GGA-PBEsol predicts that rhombohedral CaMgSe2 (R3m, no. 160) has a hole effective mass (harmonic mean over directions) of 0.369 m0, a polycrystalline shear modulus in the Voigt-Reuss-Hill approximation of 32.33 GPa, a Young's modulus (Voigt–Reuss–Hill average) of 81.52 GPa, a single-crystal elastic constant C11 of 98.14 GPa and a single-crystal elastic constant C12 of 38.25 GPa.
r2SCAN meta-GGA gives trigonal Hg2Cd4SeTe5 (P3m1, no. 156) a hole effective mass (harmonic mean over directions) of 0.104 m0.
r2SCAN meta-GGA predicts that rhombohedral CsRbSn2Br6 (R32, no. 155) has a hole effective mass (harmonic mean over directions) of 0.108 m0 and a maximum zone-centre vibrational frequency of the computational cell of 152.2 cm⁻¹.
GGA-PBEsol gives monoclinic PbTa2O6 (lead metatantalate) (C2/m, no. 12) a hole effective mass (harmonic mean over directions) of 0.718 m0, a polycrystalline shear modulus in the Voigt-Reuss-Hill approximation of 47.49 GPa, a Young's modulus (Voigt–Reuss–Hill average) of 122.9 GPa, an isotropic Poisson ratio (VRH) of 0.294 and a polycrystalline longitudinal elastic wave velocity v_l of 4.422 km s⁻¹.
TASK gives monoclinic KRbSrZn2Se4 (Cm, no. 8) a hole effective mass (harmonic mean over directions) of 0.908 m0.
r2SCAN meta-GGA gives orthorhombic ZnSiO3 (zinc metasilicate) (Amm2, no. 38) (remark: doubtful) a hole effective mass (harmonic mean over directions) of 1.850 m0.
r2SCAN meta-GGA predicts that Ga4Al3N7 (R3m) has a hole effective mass (harmonic mean over directions) of 0.625 m0.
mBEEF predicts that tetragonal FrTl2NbSe4 (I-42m, no. 121) has a hole effective mass (harmonic mean over directions) of 0.724 m0.
revTPSS predicts that monoclinic Mg5Se2STe2 (Cm, no. 8) has a hole effective mass (harmonic mean over directions) of 0.620 m0.
r2SCAN meta-GGA predicts that tetragonal GaAl2P2As (I-4m2, no. 119) has a hole effective mass (harmonic mean over directions) of 0.283 m0.
AM05 predicts that K2Na2Mg3ZnP4 (Fmm2) (remark: doubtful) has a hole effective mass (harmonic mean over directions) of 0.699 m0.
GGA-PBEsol gives orthorhombic Mg2ZnCdSn2O8 (Imm2, no. 44) (remark: doubtful) a hole effective mass (harmonic mean over directions) of 1.882 m0.
TASK gives CuGa3P2Te2 (P-4m2) a hole effective mass (harmonic mean over directions) of 0.280 m0.
GGA-PBEsol gives monoclinic CaBiS2Br (C2/m, no. 12) a hole effective mass (harmonic mean over directions) of 2.324 m0, a polycrystalline shear modulus in the Voigt-Reuss-Hill approximation of 18.61 GPa, a Young's modulus (Voigt–Reuss–Hill average) of 47.34 GPa, an isotropic Poisson ratio (VRH) of 0.272 and a polycrystalline longitudinal elastic wave velocity v_l of 3.470 km s⁻¹.
GGA-PBEsol gives Ra3SrO4 (Cmmm) a hole effective mass (harmonic mean over directions) of 0.847 m0, a polycrystalline shear modulus in the Voigt-Reuss-Hill approximation of 36.14 GPa, a Young's modulus (Voigt–Reuss–Hill average) of 93.04 GPa, an isotropic Poisson ratio (VRH) of 0.287 and a polycrystalline longitudinal elastic wave velocity v_l of 3.871 km s⁻¹.
r2SCAN meta-GGA gives trigonal SrSc2HfO6 (P-3m1, no. 164) a hole effective mass (harmonic mean over directions) of 1.760 m0, a polycrystalline shear modulus in the Voigt-Reuss-Hill approximation of 52.80 GPa, a Young's modulus (Voigt–Reuss–Hill average) of 142.2 GPa, a single-crystal elastic constant C11 of 213.5 GPa and a single-crystal elastic constant C12 of 111.0 GPa.